Simulation summary

Mg8Sn3Ge (#221)
functional: r²SCAN shifted to the HSE06 gap + SOC
refractive index at long wavelengths: 3.95
electronic permittivity: 15.6
refractive index at 589 nm: 5.68
onset of direct absorption at 1 per μm: 1.47 eV
calculated onset above band gap: 1.24 eV
onset of direct absorption at 10 per μm: 2.07 eV